First-principles data

Crystal; Symmetry; Case; Functional; Remark; Result
hydroxylated m-ZrO₂(1̄11) slab with 4.5 bridge-bonded OH per nm² of surface; -; "N atom (in C6H18N3Ti; bonded to 2 C and Ti) of the adsorbed product of the step O-H* + Ti(NMe2)4 → O-Ti(NMe2)3* + HNMe2, areal coverage of 0.75 per square nanometer"; r2SCAN+rVV10; the product may have lower forms; "d_N-C 1.45 angstrom; d_N-Ti 1.94 angstrom; height along the surface normal, measured from the adsorbate-free slab's topmost heavy atom 3.0 angstrom"
4H-carborundum; P6₃mc, No. 186; substitutional N impurity at the C site neighboring a N interstitial, 4H polytype, charge state +1, point group Cs; HSE06 at r2SCAN's lattice; -; "N–C bond length at the defect 1.380 angstrom; ⟨d(N–Si)⟩ over 2 Si neighbours of the defect N closest to Si 1.846 angstrom"
α-cristobalite SiO2(101) with 4.9 single silanols per nm²; -; "N atom (in a molecule with no bond to the surface; bonded to C and Mo; one of 2 alike) of intact adsorbed Mo(NtBu)2(NMe2)2, coverage 0.61 per nm²"; r2SCAN+rVV10; -; "d_N-C 1.44 angstrom; d_N-Mo 1.74 angstrom; height along the surface normal, measured from the adsorbate-free slab's topmost heavy atom 4.5 angstrom"
H-terminated Si₀.₅Ge₀.₅(100)-(2×1) (one H per dimer atom); -; "N atom (in C4H13N2Si; bonded to 2 C and Si; one of 2 alike) of the adsorbed product of the step Si-H* + SiH(NMe2)3 → Si-SiH(NMe2)2* + HNMe2, areal coverage of 0.82 per square nanometer"; r2SCAN+rVV10; "one random arrangement of the alloy; the product may have lower forms"; "d_N-C 1.45 angstrom; d_N-Si 1.72 angstrom; height along the surface normal, measured from the adsorbate-free slab's topmost heavy atom 2.7 angstrom"
β-Si₃N₄(0001) slab terminated by 6.0 NH₂ and 6.0 NH per square nanometer of surface; -; "N atom (in C4H12N2Si; bonded to 2 C and Si; accepting an H bond from N; one of 2 alike) of the adsorbed product of the step N-SiH(NMe2)2* + H → N-Si(NMe2)2* + H2 (earlier: SiH(NMe2)3 binds at N-H and loses NMe2 as HNMe2), areal coverage of 0.67 per square nanometer"; r2SCAN+rVV10; the product may have lower forms; "d_N-C 1.45 angstrom; d_N-Si 1.73 angstrom; H···acceptor distance of the hydrogen bond accepted from N 2.26 angstrom; height along the surface normal, measured from the adsorbate-free slab's topmost heavy atom 2.3 angstrom"